When niobium replacing aluminum ($\mathrm{Nb_{Al}}$) in alpha-Al$_{2}$O$_{3}$ (space group R-3c) (charge 0, spin 1, about C3 symmetry, nucleus: O with 3 Al at 1.84 to 2.01 Å and 1 Nb at 2.12 Å, 2.12 Å from the atom with the most spin, mean of 3 alike) is calculated with PBEsol on HSE06 geometries, the ¹⁷O Fermi contact term is -0.70 MHz, the ¹⁷O dipolar hyperfine coupling T (A∥ = a$_{iso}$ + 2T) is -1.36 MHz, the ¹⁷O quadrupolar coupling constant C$_{Q}$ is 2.49 MHz and the Voronoi atomic spin population ρ is 0.049 electrons.
When the reaction O-AlEt2* + H2O → O-AlEt(OH)* + C2H6 (co-reactant's ligand exchange; following O-H* + AlEt3 → O-AlEt2* + C2H6; the grafted Al is bonded to two O of the surface) on (-111) surface of monoclinic ZrO$_{2}$, hydroxylated with 4.5 bridging OH per nm² (cell area 1.33 nm²) is calculated with transition-state theory on HSE06-D3(BJ)//r2SCAN+rVV10 (remark: r2SCAN+rVV10 missed its lab check on barriers; a higher saddle may lie on the way; a lower path may exist; the barrier may be largely the molecule's release from another site), the log_10 r for barrier crossing from the gas phase (r in s⁻¹ per unoccupied site, p = 1 Torr, T = 400 °C) is -1.1, the log10(k$_{f}$/s⁻¹) at 100 °C starting from the adsorbed pre-reaction complex is -10.1, the log10(k$_{f}$/s⁻¹) at 200 °C starting from the adsorbed pre-reaction complex is -5.3, the log10(k$_{f}$/s⁻¹) at 300 °C starting from the adsorbed pre-reaction complex is -2.2 and the log10(k$_{f}$/s⁻¹) at 400 °C starting from the adsorbed pre-reaction complex is 0.0.
When the reaction 1/2 S2(g) → S(surface) on originally adsorbate-free Si(100) with buckled dimer rows in p(2×2) order, with 6.8 S nm⁻² added by adsorption (1.18 nm² supercell) is calculated with rev-vdW-DF2//r2SCAN+rVV10 (remark: r2SCAN+rVV10 missed its lab check on metals; a rebuilt layer, which a real surface needn't reach), the avg. reaction energy, zero to current coverage is -2.37 eV and the mean differential reaction energy over the coverage step from 3.4 per nm² to this coverage is -2.40 eV.
We ran r2SCAN on a Zn atom (bonded to 3 O and 1 H; to 4 O without the defect; 1.88 Å from the defect) at an O vacancy holding one H (charge +1; as H on metal; the missing O was bonded to 1 In and 2 Zn; nearest metals Zn at 1.9 Å, Zn at 2.0 Å, In at 2.1 Å, In at 3.3 Å and Ga at 3.4 Å) in a-InGaZnO (In:Ga:Zn = 3:1:2) (remark: not checked against measurements; a learned potential made the glass; without the cell's charged background, about 0.2 eV higher per unit of positive charge; with the core hole its sign may differ) and found that its ΔE$_{B}$(Zn 1s, initial state) with respect to the pristine-film Zn average is 1.08 eV and its ΔE$_{B}$(Zn 1s, initial state) with respect to the same site in the defect-free cell is 1.06 eV.
We ran r2SCAN+rVV10 on the etch step (*Ge)2GeCl2 → the surface without it + GeCl2(g) (GeCl2 leaving; once the site has reacted with 1 HCl) on (2×1)-reconstructed Si$_{0.5}$Ge$_{0.5}$(100) surface with each dimer atom terminated by one chlorine atom (at the Ge that starts bonded to Cl at 2.17, Cl at 2.18, Ge at 2.45 and Ge at 2.46 Å, whose 2.45 Å bond breaks, whose 2.46 Å bond breaks, 1.22 nm² cell) (remark: not checked against measurements; includes the strain of a crowded layer; one random arrangement of the alloy) and found that its energy of reaction to the adsorbed products, before desorption is 1.32 eV.
When the sulfur-fluorine pair ($\mathrm{S_{C}}$–$\mathrm{F_{i}}$) in 4H-SiC (4H polytype, charge +1, Cs symmetry, local vibrational mode: the only one found about its light atoms, mostly of atoms other than the defect's F, in a phonon gap) is calculated with r2SCAN (remark: its lab check passed, but had no case like this; further local modes may be missing), the harmonic frequency ω is 709 cm^-1 and the harmonic wavenumber for ¹²C → ¹³C isotopic substitution at a site 2.29 Å from the F atom of the defect is 692 cm^-1.
When chlorine replacing antimony ($\mathrm{Cl_{Sb}}$) in cubic Al$_{8}$SbAs$_{7}$ (space group F-43m) (chemically ordered alloy) is calculated with r2SCAN, the Bader charge on Cl for defect charge state q = +2 is -0.94 e, the Bader charge on Cl for defect charge state q = +1 is -0.94 e and the Bader charge on Cl for defect charge state q = 0 is -0.94 e.
We ran TASK on r2SCAN geometries on MgZnO2 (Pmc21) with W on 6.25% of the Zn sites (1.3×10²¹ cm⁻³) (ordered alloy, periodic array of neutral dopants, at the undoped r2SCAN lattice, site symmetry 1, no spin-orbit coupling) (remark: not checked against measurements; another form is close in energy, and other methods may prefer it) and found that its theoretical mean energy of the second-lowest majority-spin W d level in the gap above the valence band edge is 2.54 eV, its theoretical bottom of the second-lowest majority-spin W d level in the gap (above the valence band edge) is 2.53 eV, its theoretical top of the second-lowest majority-spin W d level in the gap (above the valence band edge) is 2.56 eV, its filling of the second majority-spin W d level in the gap, counted from the bottom is 100 % and its share on W of the second-lowest majority-spin W d level in the gap is 67 %.
We ran r2SCAN+rVV10 on the reaction Si-O + HCl → Si-Cl + H-O of one molecule with one Si-O bond in amorphous Si$_{40}$O$_{70}$ (SiOₓ, x = 1.75) (before reaction, molecule next to a 1.62 Å scissile bond chosen as representative, where the attacked silicon has 4 O ligands and the leaving oxygen binds 2 Si at 127° to the bond) (remark: the glass is a bond-switching model) and found that its Si–O distance for the scissile bond (attacked to departing atom) is 1.63 Å, its d(Si–Cl) between the attacked atom and the Cl from the molecule is 4.43 Å, its d(Cl_molecule–H_transferred) is 1.29 Å and its distance between the leaving-group oxygen and the transferring hydrogen is 1.97 Å.
We ran HISS on palladium replacing magnesium ($\mathrm{Pd_{Mg}}$) in cubic magnesium oxide (MgO) (space group Fm-3m) (overall spin moment 0 μB when the defect charge is +2, 1 μB when it is +1) (remark: this method missed its lab check) and found that its charge-state transition level (1+/2+) referenced to the VBM is 2.11 eV and its charge-state transition level (1+/2+) under the CBM is 5.70 eV.
We ran r2SCAN ΔSCF on r2SCAN+rVV10 geometries on a Nb atom (in Cl3Nb; bonded to 3 Cl, and to 2 O of the surface) of the adsorbed product of the step O-H* + O-NbCl4* → (O)2NbCl3* + HCl (earlier: NbCl5 binds at O-H and loses Cl as HCl) on amorphous SiO2 with 4.1 OH per nm² (coverage 0.69 per nm²) (remark: not checked against measurements; one small patch, and a learned potential made the glass; the surface is metastable, as it has a lower form; the product may have lower forms; less sure, as electrons probably drifted into a level that the hole pulls down; less sure for a transition metal in a compound) and found that its Nb 3d5/2 core-level shift with respect to Nb bound to 5 Cl atoms in gaseous NbCl$_{5}$ is -0.58 eV and its final-state contribution to the Nb 3d5/2 core-level shift relative to Nb bonded to 5 Cl in gas-phase NbCl$_{5}$ is -0.48 eV.
When a single Cu adatom at a B step (with a triangular microfacet) of Zr(0001) is calculated with transition-state theory on PBEsol (remark: the same calculation in r2SCAN+rVV10 missed its lab check on barriers), the periphery-diffusion hopping rate per path along the foot of the step at 25 °C is 3.9e+08 s⁻¹, the periphery-diffusion hopping rate per path along the foot of the step at 100 °C is 2.1e+09 s⁻¹, the periphery-diffusion hopping rate per path along the foot of the step at 250 °C is 1.4e+10 s⁻¹ and the periphery-diffusion hopping rate per path along the foot of the step at 400 °C is 4.1e+10 s⁻¹.
We ran RPBE on rescaled rev-vdW-DF2 geometries on Zr in place of one Al atom 2.1 Å below the Al/Ru-terminated RuAl(110) surface (remark: the same calculation in rev-vdW-DF2 missed its lab check on pure metals) and found that its Zr_Al defect formation energy with chemical potentials from solid Zr and solid Al is -0.13 eV and its energy of segregation from the corresponding site 4.2 Å deep to this site (negative if favorable) is -0.10 eV.
When a free-standing 1.21 nm thick (100) film of cubic Ni (space group Fm-3m) (at 300 K, for charge transport in the [001] direction in a slab of 7 atomic planes) is calculated with RPBE on rescaled PBEsol geometries (remark: not checked against measurements), the G$_{ball}$/W is 24.7 G₀/nm, the ballistic conductance per unit area is 1.54 ×10¹⁵ S/m², the ballistic G/A as a fraction of the bulk value is 0.873, the conductivity relative to bulk at the same constant relaxation time is 0.853 and the percentage of ballistic conductance carried by majority-spin electrons is 31 %.
When the polar Pca2₁ phase of HfO$_{2}$ with 6.25 cat.% Sc and 6.25 cat.% P (zero pressure, one Hf$_{28}$Sc$_{2}$P$_{2}$O$_{64}$ SQS) is calculated with PBEsol, the mean static k value at fixed strain is 25.4, the ε$_{11}$^S (static, a = long axis) is 20.4, the clamped static relative permittivity along b is 27.6 and the ε$_{c}$ at fixed strain (static, polar axis) is 28.3.
When bromine replacing nitrogen ($\mathrm{Br_{N}}$) in monoclinic yttrium aluminum nitride (YAl$_{3}$N$_{4}$) (space group Cm) (atomically ordered alloy, substitution at the 2a Wyckoff site, 4 neighbouring Al atoms, average site–Al distance 2.02 Å) is calculated with r2SCAN, the d$_{NN}$(Br–Al) at q = +2 is 2.48 Å and the distance of the Br atom from the lattice site, charge +2 is 0.08 Å.